## Rb3Ag3P2 (R-3m)
Boltzmann equation in r²SCAN results
coherence fraction κC/(κP + κC) at 300 K from r2SCAN BTE calculations: 15.18 %
r2SCAN anisotropy ratio (max/min) of the lattice thermal conductivity κL at 300 K: 1.08
smallest principal value of the lattice thermal conductivity tensor at 300 K calculated with the r²SCAN functional: 0.68 W m⁻¹ K⁻¹
mean phonon Γ/ω (r2SCAN, 300 K): 3.7 %
average lattice thermal conductivity at 300 K from the Boltzmann transport equation with r2SCAN: 0.72 W m⁻¹ K⁻¹